At the PET-OMAD-S (machine-learned potential) level, Ag₂CaSeTe in P3m1, No. 156 shows a modulus of rigidity (Hill average) of 17.58 GPa, a Hill Young's modulus E_H of 47.36 GPa, a c11 of 80.08 GPa, a c12 of 40.61 GPa, a c13 of 37.23 GPa and a c33 of 73.85 GPa.
According to DFT-PBEsol, AgAl₂CuO₄ in P-6m2, No. 187 (-1% biaxial strain in the (0001) plane) has a volume of 10.3 Å^3/atom.
According to HSEsol, Hg2Cd3S5 in R3m (on the lattice of Hg2Zn3S5) has a theoretical band gap of 1.43 eV.
At the vdW-DF-cx level, Ba₂PbSrTe₄ in P2/m, No. 10 shows a volume of 38.6 Å^3/atom.